r²SCAN run on tetragonal Y₂WO₆ (space group P4₂/mnm), Sr_Y, 1 of 8 replaced (remark: doubtful: the moment doesn't fit the electron count, so bands are partly filled on this k-mesh) finished: net spin moment of the cell = 0.870 μB, largest spin moment on one atom = 0.068 μB
HSE run on triclinic NaBH₃(110) surface (space group P1̄), 11.2-Å-thick slab finished: ionization potential = 5.79 eV
TASK run on tetragonal ordered YIn₁.₅Al₁.₅N₄ (space group P4̄), Vac_Y⁰ (site 2 of 2), 32-atom supercell (remark: doubtful) finished: computed widest gap near the Fermi level = 0.670 eV
GGA-PBEsol run on orthorhombic Fe₅Ni₃B₄ (space group Amm2), Vac_Fe⁰ (site 4 of 4), 36-atom cell, chemical potentials of the pure elements finished: formation energy = 2.08 eV
HSE06@PBE run on GeSiO4 (space group P-421m) finished: computed smallest direct gap = 5.096 eV
r²SCAN run on rhombohedral CaNi₄O₈ (space group R3̄m), Si_Ni (site 2 of 2), 1 of 8 replaced finished: substitution energy = -5.50 eV
HSE run on tetragonal NbZn₂Ga (space group P4/mmm), Vac_Ga⁰, 32-atom supercell finished: density of states within about 0.4 eV of the Fermi level = 0.230 states/eV per atom
GGA-PBEsol run on trigonal RbNaTeBr₆(112̄0) surface (space group P312), 14.7-Å-thick slab finished: surface energy = 0.20 J/m2
r²SCAN run on orthorhombic InPd₄Sb₃ (space group Imm2) finished: bulk modulus = 116 GPa
r²SCAN run on orthorhombic Ti₂TaSi₆ (space group C222) finished: density of states within about 0.4 eV of the Fermi level = 0.293 states/eV per atom
r²SCAN+rVV10 run on orthorhombic Ga₃NP₂(010) surface (space group Imm2), 16.4-Å-thick slab finished: electron affinity = 4.80 eV
TASK run on hexagonal LaFe₂Ga₉ (space group P6/mmm), Vac_Ga⁰ (10-fold site), 24-atom supercell finished: density of states within about 0.4 eV of the Fermi level = 0.474 states/eV per atom
DFT-LDA run on hexagonal Ti₄CuGaN₂(112̄0) surface (space group P6̄m2), 7.4-Å-thick slab finished: density of states within about 0.2 eV of the Fermi level = 0.664 states/eV per atom
optB86b-vdW run on alpha-FeSi₂, Ir_Si, 1 of 16 replaced finished: density of states within about 0.4 eV of the Fermi level = 0.417 states/eV per atom
HSE run on NbW₂Mo, (010)-oriented film, ≈9-Å-thick layer, indices in the ordered crystal's lattice basis finished: work function = 4.64 eV
GGA-PBEsol run on D022 VPd₃(100) surface (space group I4/mmm), 3.8-Å-thick slab (remark: not the ground state) finished: density of states within about 0.2 eV of the Fermi level = 1.186 states/eV per atom, spin polarisation near the Fermi level = 27.03 %, largest spin moment on one atom = 1.177 μB